Computed values

formula, space group, system, theory, atoms-in-molecules (AIM) charge of one sulfur atom 2.5 Å from the defect's center [e], mean Bader charge on 2 S atoms at 2.6 Å from the defect centre [e], mean Bader charge on 2 Mo atoms at 2.6 Å from the defect centre [e], mean Bader charge on the 2 S atoms in the lower-valued of 2 groups at 3.4 Å from the defect centre [e], "Bader charge on a single S atom at 3.4 Å from the defect centre, the higher of 2 distinct values there [e]", mean Bader charge on 2 Mo atoms at 3.4 Å from the defect centre [e]
molybdenite (MoS₂), P6₃/mmc, "tantalum dopant on a molybdenum site complexed with a chlorine dopant on a sulfur site, 2H polytype, experimental lattice constants, charge state 0", r2SCAN, -0.72, -0.71, 1.21, -0.70, -0.63, 1.22